Calculated properties

With PBEsol on HSE06 geometries, we obtain for a Si dangling bond (backed by three Si, a centre of the Pb family) (charge -1; 0.6 Å into the Si from the interface; nearest its centre are Si at 0.0 Å, Si at 2.3 Å and Si at 2.4 Å) in a stack of nitrided SiO2 film on the Si(110) substrate (remark: atoms' shifts narrowly missed their lab check; one small model of the interface) an initial-state shift in the 2p binding energy of one silicon atom caused by the defect centered 4.1 Å away of -0.41 eV.